aniline adsorbed on Si0.5Ge0.5(100)-(2×1), with one Cl on each dimer atom, associative (non-dissociative) adsorption at 0.82 nm⁻²; r2SCAN+rVV10 (remark: one random arrangement of the alloy); E_def,surf: 1.49 eV; E_def(adsorbate): 0.13 eV; adsorbate-slab interaction energy, excluding deformation energies: -2.08 eV; non-local dispersion part of the adsorption energy: -0.45 eV
a-InGaO (In:Ga = 1:1), Ga atom (bonded to 4 O at 1.78 to 1.93 Å), defect-free quenched configuration #3; HSE06 on r2SCAN geometries (remark: such values missed their lab check; a learned potential made the glass; the sign means little, as η is near 1); C_Q(⁷¹Ga): -22.5 MHz
180° domain wall on the (11-20) plane in wurtzite BeO, a-plane (armchair) inversion domain boundary, +4% basal-plane biaxial strain; r2SCAN+rVV10; ⟨d(Be)⟩ in the domain interior: 1.679 Å; average bond length of Be at the domain wall: 1.674 Å; mean bond length of Be at the moving wall's transition state: 1.683 Å
F-doped monolayer MoS2, F substituting for S at 8.6 nm⁻², 1.40 nm² surface cell; r2SCAN+rVV10 (remark: a rebuilt layer, which a real surface needn't reach; from a provisional projection); mean F-Mo ICOHP for added F bonded to 3 Mo: -1.94 eV; average covalent bond order ICOBI between F and Mo for newly added F bonded to 3 Mo: 0.21
B2 ScAg, at the r2SCAN equilibrium geometry; LAK; ρ₀λ figure of merit in the constant-mean-free-path approximation: 9.53 ×10⁻¹⁶ Ω m²
polar o-phase (Pca21) ZrO2 (011) film with 8 layers of metal ions and vacuum on both sides, polar axis: c, cell area: 38 Å², adsorbed H2O: 1 per face, H⁺ moved from positive to negative face: 1; one-shot HSE06 on r2SCAN+rVV10 orbitals and geometries (remark: not checked against measurements; sensitive to the arrangement of H; the k-mesh can miss a band edge); ionization energy at the positive polar face: 7.66 eV; ionisation potential at the negatively polarised face: 7.54 eV; E_vac − E_CBM at the positive polar face: 2.42 eV; electron affinity of the negative polar surface: 2.30 eV; calculated E_g (counting any surface states): 5.24 eV
surface step W(OH)F4* + H* → WF4* + H2O* on the (110) face of tungsten; r2SCAN+rVV10//rev-vdW-DF2 (remark: the same calculation in rev-vdW-DF2 missed its lab check; the saddle is only one stage's, and another may be higher; DFT didn't follow the whole path); E_act vs. separately adsorbed reactants: 1.96 eV
P42/nmc-phase HfO2 with 6.25% Sc cation substitution, charge-compensated by vacancies on 1.56% of O sites, plus uncompensated vacancies on another 1.56% of O sites, cell and ions relaxed to zero stress, single Hf30Sc2O62 SQS cell; r2SCAN+rVV10 (remark: the tetragonal cell is distorted, and is tetragonal only on average); average AIM (Bader) charge of Sc: 1.98 e; average AIM (Bader) charge of Hf: 2.70 e; average AIM (Bader) charge of O: -1.37 e